Computed values

According to PET-MAD-S 1.6 (machine-learned potential), a (11-20)-oriented surface of AgAl in #166 (slab thickness = 8.9 Å) has a surface energy of 1.1 J/m².
At the rVV10 level, a (110)-oriented surface of Fe3Pd in #225 (slab thickness = 8.3 Å) (remark: doubtful: it includes the strain energy of another functional's geometry) shows a surface energy of 2.0 J/m².